Simulation summary

We ran rev-vdW-DF2 on MoCl5 adsorbed on bare Cu(100) (coverage 0.99 per nm², intact) and found that its shortest adsorbate–surface Mo–Cu distance is 2.75 Å.